Simulation summary

## ordered Sr0.5Ca0.5AuIn in P-3m1
PET-OMat-S (machine-learned potential) results
cell volume per atom: 26.2 Å^3/atom

## KTlCdHfS4 in I222
DFT (PBEsol) results
cell volume per atom: 24.5 Å^3/atom

## C16H6N4O4 in P21, at 3 GPa
r2SCAN+D3(BJ) results
maximum first-shell O–neighbour separation r_max: 1.228 Å
dilatation ΔV/V: -11.98 %

## SrGa2O4 in Pnma
GW (G0W0@PBE) results
calculated direct band gap: 4.516 eV

## FeIr6Al in P4/mmm, spins parallel
DFT (PBEsol) results
cell volume per atom: 13.7 Å^3/atom

## C24H10F24N10Ir2 in P-1
r2SCAN+rVV10 results
VRH shear modulus G: 4.41 GPa
E_VRH: 11.73 GPa
Voigt-Reuss-Hill Poisson ratio ν_VRH: 0.331

## SeOH2 in Pca21, at 6 GPa
r2SCAN+D3(BJ) results
electron band mass: 0.33 m_e

## PbZn2O3 in Immm
mBJ results
calculated direct band gap: 2.730 eV

## C3H3BrN2S3 in P21/m
r2SCAN+D3(BJ) results
cell volume per atom: 16.3 Å^3/atom

## TaPt7 in Fm-3m
GFN1-xTB (tight binding) results
lowest optical phonon frequency at Γ (imaginary shown as negative): -50.54 cm⁻¹

## Ti4NbC3N2 in R-3m
OFR2 results
N(E) within ~0.2 eV of E_F: 0.300 states/eV per atom

## TiCrAl6 in P4/mmm
TASK results
net magnetization: 0.30 μB per atom

## TiNbCo6 in Fm-3m
DFT-LDA results
N(E) within ~0.2 eV of E_F: 1.118 states/eV per atom

## CGa4Cl6O in R3m
rVV10 results
formation enthalpy: -0.93 eV atom⁻¹

## Mg2CdBr6 in C2/m
PET-OMat-S+D3(BJ) (machine-learned potential) results
remark: without LO-TO splitting
highest-frequency Γ mode without LO–TO splitting: 282 cm⁻¹

## ScIn2SiS2 in C2/c, at 2 GPa
DFT (PBEsol) results
cell volume per atom: 20.6 Å^3/atom